Simulation summary

- zinc-blende SiC, lanthanum atom occupying a silicon lattice site (La_{Si}): HSE06 (remark: this charge state isn't settled) d_min(La–C), q = +2 2.29 Å, off-centre displacement of the La atom at charge +2 0.23 Å